Calculated properties

With DFT-PBEsol, we obtain for the (010) surface of Ta2AsP (space group Imm2) (8.5 Å film) a near-Fermi-level density of states (DOS, window half-width ≈ 0.2 eV) of 0.665 states/eV per atom.
Calculations on As substituting for Se in a sheet of Sb2SeTe2 (under +1.2% of biaxial strain in its plane, 1 in 7) with hybrid DFT (HSE06) yield an electron affinity χ of 5.19 eV.